BaO6Sc2Zr (space group P4/mmm, #123) was studied in r2SCAN, where its cell volume per atom equals 13.0 Å3/atom. Within PBE+D3(BJ), Re3S3Se5W (space group Pm, #6) is found to have a ΔH_f of -0.37 eV per atom.